{"compound": "amorphous HfO₂ with 6.7 OH/nm²", "system": "reaction Hf(NMe2)4 → HfC8H24N4(H)* (in which the surface's O-H bond parts, with what it took from the surface in brackets; Hf(NMe2)4 = tetrakis(dimethylamido)hafnium) at a full inhibitor layer of trimethoxy(phenyl)silane (bound by SiPh(OMe)3 + H* → SiC8H11O2* + CH4O; 2.5 per nm²), less one molecule per cell,, cell footprint 1.19 nm²", "method": "HSE06-D3(BJ)//r²SCAN+rVV10", "remark": "not checked against measurements; one patch of a glass that a learned potential made; the reference layer relaxed to a lower form", "transition-state energy relative to the separated reactants [eV]": -0.44, "activation barrier relative to the adsorbed state [eV]": 0.61, "transition-state destabilization by the inhibitor (positive if raised), inhibited minus uninhibited surface at their respective best sites [eV]": 2.04}
{"compound": "AlN", "system": "aluminum vacancy, charge -2, spin 1/2, about Cs symmetry, nucleus: Al with 4 N at 1.80 to 1.93 Å, 4.98 Å from the atom with the most spin, mean of 2 alike", "method": "DD-PBE0 on HSE06 geometries", "²⁷Al quadrupolar coupling constant [MHz]": -9.88, "N↑ − N↓ in the atom's Voronoi cell [electrons]": 0.001}
{"compound": "diamond (space group Fd-3m) doped with 0.781 at.% substitutional nitrogen on carbon sites (1.4×10²¹ atoms/cm³)", "system": "periodic doping, neutral charge state, lattice vectors held at pristine r2SCAN values, 3m symmetry at the dopant, SOC off", "method": "HSE06 on r²SCAN geometries", "remark": "not checked against measurements", "total spin moment per impurity [Bohr magnetons]": 1, "local magnetic moment of N [Bohr magnetons]": 0.17, "magnetic moment on the neighbours of N [Bohr magnetons]": 0.41}
{"compound": "the gas-phase dissociative electron attachment e⁻ + CF3SH → CF3 + SH⁻", "system": "parent molecule: trifluoromethanethiol", "method": "ωB97M-V//ωB97X-D3(BJ)", "remark": "not checked against measurements", "thermodynamic energy threshold E_thr at 0 K [eV]": 1.09}
{"compound": "single N-for-Rh substitution 4.3 Å under the mixed Al–Rh termination of RhAl(110)", "system": "N does not stay on-site when relaxed", "method": "RPBE on rescaled rev-vdW-DF2 geometries", "remark": "the same calculation in rev-vdW-DF2 missed its lab check on pure metals", "substitutional impurity formation energy (μ_N set by gaseous NH₃ minus 3/2 H₂, μ_Rh by bulk solid Rh) [eV]": 4.44}
{"compound": "reaction CH3N* → CH3* + N* on Si-terminated ZrSi2(021) (axes c < a < b)", "method": "harmonic transition-state theory on rev-vdW-DF2", "remark": "this method missed its lab check on barriers", "log10(k_f/s⁻¹) at 200 °C": -7.9, "log10(k_f/s⁻¹) at 300 °C": -4.2, "log10(k_f/s⁻¹) at 400 °C": -1.5, "common logarithm of the rate constant of the back reaction in s⁻¹ per site, at 300 °C and unit coverages": -10.3}
{"compound": "amorphous InGaZnO4 of low density (5.24 g/cm³)", "system": "O atom (bonded to 2 Ga and 1 Zn; 2.99 Å from the defect) at an O vacancy (charge +2; the missing O was bonded to 1 In, 1 Ga and 1 Zn; nearest metals Zn at 2.2 Å, Ga at 3.0 Å, Zn at 3.4 Å, In at 3.4 Å and Zn at 3.4 Å)", "method": "DFT-r2SCAN", "remark": "such values missed their lab check; a learned potential made the glass; the structure isn't a minimum in HSE06; includes a lasting rearrangement of the glass", "C_Q (e²qQ/h) of ¹⁷O [MHz]": 6.32, "η_Q": 0.32}
{"compound": "GaN", "space_group": "P63mc", "system": "wurtzite structure, in shear on (0001) along [1-100], other stresses relaxed", "method": "DFT-r2SCAN", "strain along the plane normal under 1.4% shear [%]": 0.0, "strain along the plane normal under 3.5% shear [%]": 0.0, "strain along the plane normal under 7% shear [%]": 0.1, "strain along the plane normal under 10.5% shear [%]": 0.2, "strain along the plane normal under 14% shear [%]": 0.3, "strain along the plane normal under 17.5% shear [%]": 0.4}
{"compound": "dissociative electron attachment to gas-phase IrI₃ yielding I⁻ and IrI₂", "method": "r²SCAN-D4//ωB97X-D3(BJ)", "remark": "not checked against measurements; a ground state's spin is unsure", "thermodynamic energy threshold E_thr at 0 K [eV]": -1.52}
{"compound": "α-AlF₃(01-12) (CN = 5 site)", "system": "reaction Al(C2H5)2* + F* + C2H6(g) → Al(C2H5)3* + HF(g) at a top Al atom (originally bonded to 5 F), simulation cell with a 1.92 nm² cross-section parallel to the surface", "method": "r²SCAN+rVV10", "remark": "not checked against measurements; a state may be metastable", "ΔE of ligand uptake [eV]": 2.67}
{"compound": "gaseous MoCl5(SMe)", "system": "name: pentachloro(methanethiolato)molybdenum", "method": "B2GP-PLYP-D3(BJ)//ωB97X-D3(BJ)", "remark": "not checked against measurements; spin-contaminated", "adiabatic electron affinity (AEA) [eV]": 4.04, "E(neutral) − E(anion) at the anion's equilibrium geometry [eV]": 4.40}
{"compound": "Ru(0001) with 1 ML of H in fcc sites", "system": "Hf atom (in C11H24HfN3, which has no bond to the surface; bonded to 3 N and 5 C) of reacted HfCp(NMe2)3 (turned into C11H24HfN3 (with H from the slab, with no bond to the surface)), θ = 0.99 nm⁻²", "method": "r²SCAN ΔSCF on r²SCAN+rVV10 geometries", "remark": "not checked against measurements; other products may be lower; less sure for a transition metal in a compound", "initial-state part of the Hf 4f7/2 shift (relative to Hf bonded to 3 N and 5 C in gaseous HfCp(NMe2)3, after adding the adsorbate-free surface's work function) [eV]": 2.92}
{"compound": "interstitial O at the (112)[1-10] symmetric tilt grain boundary in C11b MoSi2", "system": "with 1.22 solute atoms per square nanometre", "method": "DFT-r2SCAN", "remark": "not checked against measurements", "minimum E_seg with respect to an equivalent bulk MoSi₂ site (negative if bound) [eV]": -1.89}
{"compound": "Ni(cyclo[CCHCHCHCH])(NO) adsorbed on Si-terminated NiSi2(111)", "method": "RPBE//rev-vdW-DF2", "remark": "the same calculation in rev-vdW-DF2 missed its lab check", "formation energy (reference states: Ni(s), CH₄(g), NH₃(g), H₂O(g), H₂(g)) [eV]": 9.49}
{"compound": "ZnO", "system": "zinc self-interstitial complexed with nitrogen substituting for oxygen, charge +2, spin 1/2, about C1 symmetry, nucleus: O with 4 Zn at 1.92 to 2.02 Å, 3.22 Å from the atom with the most spin", "method": "DFT-HSE06", "smallest-magnitude principal value of the ¹⁷O hyperfine tensor [MHz]": 0.94, "¹⁷O principal hyperfine coupling constant (middle by magnitude) [MHz]": 0.99, "principal component of A(¹⁷O) with the largest absolute value [MHz]": -20.5, "A_iso^core(¹⁷O) [MHz]": 6.14}
{"compound": "the aqueous equilibrium [BiF4(H2O)]⁻ + F⁻ ⇌ [BiF5]²⁻ + H2O", "method": "ωB97M-V/SMD//B3LYP-D4 with 12 explicit outer waters plus a DLPNO-CCSD(T) correction found without them", "remark": "the same calculation in ωB97M-V/SMD missed its lab check; the method's mean absolute error on like measurements is 2.3 log units", "common logarithm of the equilibrium binding constant at 25 °C": 0.5}
{"compound": "gas-phase dissociative ionization e⁻ + GeMe2F → GeMeF⁺ + CH3 + 2 e⁻", "method": "CCSD(T)//ωB97X-D3(BJ)", "remark": "not checked against measurements", "thermodynamic energy threshold E_thr at 0 K [eV]": 10.73}
{"compound": "3C-SiC", "space_group": "F-43m, No. 216", "system": "nickel substituting for carbon, defect charge +2, off-center Ni resembling an interstitial next to a vacancy, scattering by free carriers excluded, 1e20 defects per cm³", "method": "PBEsol (partly with r²SCAN force constants) + T-matrix and Boltzmann transport", "remark": "the same calculation in r2SCAN missed its lab check on dopants that give free carriers; the defect's scattering is probably a little low; from a small supercell, whose images affect the defect strongly", "average inverse relaxation time for phonon-defect scattering at 2 THz [ns⁻¹]": 1.3, "average inverse relaxation time for phonon-defect scattering at 3 THz [ns⁻¹]": 36, "average inverse relaxation time for phonon-defect scattering at 4 THz [ns⁻¹]": 100, "average inverse relaxation time for phonon-defect scattering at 6 THz [ns⁻¹]": 210, "average inverse relaxation time for phonon-defect scattering at 8 THz [ns⁻¹]": 160, "average inverse relaxation time for phonon-defect scattering at 12 THz [ns⁻¹]": 160}
{"compound": "Si(110) with a monolayer of H (one on each outermost Si atom)", "system": "etch step (*Si)(*SiH)2Si(OH) + H2O(g) + H2O(g) → (*SiH)2Si(OH)2 + *SiH + H2O(g) (H2O breaking the Si-Si back bond, with a second H2O as the proton's relay), computational cell spanning 1.25 nm² in the surface plane", "method": "r²SCAN+rVV10", "r(Si–O) (newly formed bond, product) [angstrom]": 1.65, "r(Si–H) (newly formed bond, product) [angstrom]": 1.49}
{"compound": "bare silicon (001) wafer surface, 2×1 reconstructed", "system": "reaction SiH3CH3(g) → SiH2CH3* + H* (dissociative adsorption; SiH2CH3 goes to the Ge atom and H to the Si atom) at the two atoms of one dimer (bare Si and bare Ge), cell cross-section 2.36 nm² parallel to the surface", "method": "transition-state theory on r²SCAN+rVV10", "remark": "this method missed its lab check on barriers", "log10 of the gas-surface reaction rate in s⁻¹ per free site at a reactant gas pressure of 1 Torr and 400 °C": 3.2, "log10 of the gas-surface reaction rate in s⁻¹ per free site at a reactant gas pressure of 1 Torr and 600 °C": 2.9, "log10 of the gas-surface reaction rate in s⁻¹ per free site at a reactant gas pressure of 1 Torr and 800 °C": 2.8, "log10 of the gas-surface reaction rate in s⁻¹ per free site at a reactant gas pressure of 1 Torr and 1000 °C": 2.8, "log10 of the rate coefficient in s⁻¹ for crossing the barrier out of the adsorbed state at 400 °C": 9.4, "log10 of the rate coefficient in s⁻¹ for crossing the barrier out of the adsorbed state at 600 °C": 10.1}
{"compound": "surface dissociation step Al(CH₃)I* + * → Al(CH₃)* + I* on Al/Sc-terminated Al₃Sc(111)", "method": "RPBE//rev-vdW-DF2", "remark": "this method puts whole depositions too far uphill", "reaction energy at infinite separation of the adsorbed species [eV]": -0.10}
{"compound": "thermal atomic layer deposition of CoSi from Co₂(CO)₈ followed by SiH₂Cl₂ on the mixed Co/Si-terminated CoSi(100) surface", "system": "doses: 10 Pa for 2 s then 100 Pa for 10 s, with 5 s purges", "method": "a mean-field microkinetic model on rev-vdW-DF2 (worse than guessing on published processes)", "remark": "this model missed its lab check; growth from the precursor alone may be false; the model has no sink for the precursor's carbon, so any that stays limits growth; some by-products' volatility is assumed; self-limited growth, off the film's composition, with solid SiO2 favoured", "net Co deposition per ALD cycle at 100 °C [atoms/nm²]": 0.92, "net Si deposition per ALD cycle at 100 °C [atoms/nm²]": 1.8}
{"compound": "monoclinic Pt₁₃In₉", "space_group": "C2/m, No. 12", "system": "structure optimized with r2SCAN, axes chosen so that a > c > b", "method": "r²SCAN + spin-orbit coupling", "constant-mean-free-path ρλ (harmonic mean over the three principal axes) [×10⁻¹⁶ Ω m²]": 24.3}
{"compound": "N_O defect in a-In-Ga-Zn-O with a cation ratio of In:Ga:Zn = 10:1:1", "system": "site: O, original bonds: In 2.09/2.15/2.26/2.42 Å, Fermi level: CBM, reference states: ½N₂ and ½O₂", "method": "DFT-r2SCAN", "remark": "a learned potential made the glass; not checked against measurements, and a related check on crystals missed; a single hole may be bound too weakly; one site in one model", "formation energy of the defect in the 0 charge state [eV]": 4.64}